DFT results

crystal, space group, system, experimental value, functional, result
indium tin selenide (In2SnSe), R3m, -, -, r2SCAN+rVV10, incompressibility 41 GPa
ordered HfZrMn3In0.5Ga0.5, P-3m1, -, -, DFT-r2SCAN, enthalpy of formation -0.25 eV atom⁻¹
Ca3Sn intermetallic, Pnma, -, -, DFT-r2SCAN, ρ 3.12 g/cc; E_compound − E_competing phases 48 meV/atom; E_coh per atom 2.90 eV atom⁻¹; DOS at E_F 0.05 per eV per atom
PtSc2O4, Immm, no spin, -, DFT-r2SCAN, atomic volume 12.6 Å3/atom
tantalum nickel carbide (Ta2NiC2), I4/mmm, -, -, DFT-r2SCAN, magnetic moment per atom 0.00 μB per atom
osmium selenide (OsSe2), Pa-3, -, formation enthalpy = -120.1 kJ/mol (298.15 K), r2SCAN+rVV10, enthalpy of formation -0.29 eV atom⁻¹
GaLiGeSe4, I-4, -, -, HSEsol, enthalpy of formation -0.72 eV atom⁻¹
Pb2CsBSe4, R3, -, -, r2SCAN+rVV10, atomic volume 31.9 Å3/atom